Simulation summary

Task: estimate the mBEEF result for AgAl4CuNi (#6).
Answer: density of states within about 0.4 eV of the Fermi level 0.335 states/eV per atom

Q: What does HSE03 give for Se-site Sb (Sb_Se) (next to 2 Hf and 1 V) in a sheet of HfS2Se2V (1 in 12) (remark: doubtful: the cell isn't fully relaxed)?
A: The density of states within about 0.4 eV of the Fermi level is 0.033 states/eV per atom, the spin polarisation near the Fermi level is 80.90 %, the net spin moment of the cell is 9 μB and the largest spin moment on one atom is 1.825 μB.

Task: estimate the r²SCAN+D3(BJ) result for 1T-PdSe2.
Answer: density of states within about 0.4 eV of the Fermi level 0.370 states/eV per atom

Task: estimate the PBEsol result for Ru-site Rh (RhRu) in pyrite-type O2Ru (1 in 8).
Answer: density of states within about 0.4 eV of the Fermi level 0.486 states/eV per atom

Q: What does PBEsol give for Hf4InN2Zn (#187)?
A: The density of states within about 0.4 eV of the Fermi level is 0.325 states/eV per atom.

Q: What does TM give for a neutral missing Pt atom (VPt) in MgPdPtTi (#216) (32-atom cell)?
A: The density of states within about 0.4 eV of the Fermi level is 0.740 states/eV per atom.

Q: What does GFN1-xTB (tight binding) give for Mo3S6Se2Ta (#187) (remark: doubtful: it relaxed to a cell whose proportions differ from the given one's by over 8%)?
A: The density of states within about 0.4 eV of the Fermi level is 0.257 states/eV per atom.

Task: estimate the PBEsol result for a neutral native Pd interstitial (Pd_i) in Pd4Si2Sr (#136) (28-atom cell).
Answer: density of states within about 0.4 eV of the Fermi level 0.395 states/eV per atom

Q: What does r²SCAN+D3(BJ) give for Li2IrI3Br3 (P1) (remark: doubtful: the cells may be in different spin or electronic states, so their differences needn't come from the stated change)?
A: The density of states within about 0.4 eV of the Fermi level is 0.594 states/eV per atom and the energy of mixing from Li2IrBr6 and Li2IrI6 in the P-31m structure is -0.339 meV/atom.

Q: What does TM give for a neutral Eu vacancy in EuAu2Ge2 (I4/mmm) (25-atom cell)?
A: The density of states within about 0.4 eV of the Fermi level is 1.367 states/eV per atom, the spin polarisation near the Fermi level is 72.85 %, the net spin moment of the cell is 27.19 μB and the largest spin moment on one atom is 6.396 μB.

Task: estimate the HSE06 result for Ge-site Ga (GaGe) (site 1 of 3) in Ge7Ni12Pt2 (#174) (1 in 14).
Answer: density of states within about 0.4 eV of the Fermi level 0.292 states/eV per atom

Q: What does r²SCAN+rVV10 give for Pt-site Au (AuPt) in GePtSc (#62) (1 in 8)?
A: The density of states within about 0.4 eV of the Fermi level is 0.361 states/eV per atom.

Q: What does vdW-DF-cx give for Zn-site In (InZn) in Hf3OZn (#63) (1 in 6)?
A: The density of states within about 0.4 eV of the Fermi level is 0.592 states/eV per atom.

Task: estimate the v2-sregTM result for a neutral Ti-on-Rh antisite (TiRh) (next to 4 Mg, 6 Rh and 4 Ti) in MgRh3Ti2 (#123) (24-atom cell).
Answer: density of states within about 0.4 eV of the Fermi level 0.804 states/eV per atom

Q: What does r2SCAN give for Co-site Ni (NiCo) (next to 6 Co, 2 Ge and 3 Si) in Co7Ge3Si (#156) (1 in 21) (remark: doubtful: the cells may differ in a second way, such as a distortion that only some of them made, so their differences needn't come from the stated change)?
A: The density of states within about 0.4 eV of the Fermi level is 0.685 states/eV per atom and the spin polarisation near the Fermi level is -34.73 %.

Q: What does HSE06 give for AgCu2SbTe4 (#121)?
A: The density of states within about 0.4 eV of the Fermi level is 0.061 states/eV per atom.